Within HISS, an O vacancy with added H and F near the interface of orthorhombic Hf0.5Zr0.5O2(100) on amorphous SiO2 (within orthorhombic-phase Hf$_{0.5}$Zr$_{0.5}$O$_{2}$ at a distance of 0.7 Å from interface 1) (remark: one site in one model; its depth differs with its charge; the same calculation in HSE06 missed its lab check) is found to have an E(+2/0) − E$_{v}$, orthorhombic Hf$_{0.5}$Zr$_{0.5}$O$_{2}$ of 4.95 eV and an E(0/-2) − E$_{v}$, orthorhombic Hf$_{0.5}$Zr$_{0.5}$O$_{2}$ of 5.95 eV. (V_O + N) near the interface of amorphous Al$_{2}$O$_{3}$ with overlying orthorhombic Hf$_{0.5}$Zr$_{0.5}$O$_{2}$(100) (0.0 Å from interface 1 on the amorphous Al$_{2}$O$_{3}$ side) was studied in HSE06 hybrid DFT (remark: one site in one model; includes a wider rearrangement of the stack; this method missed its lab check), where its E(+4/+2) − E$_{v}$, orthorhombic Hf$_{0.5}$Zr$_{0.5}$O$_{2}$ equals 1.64 eV.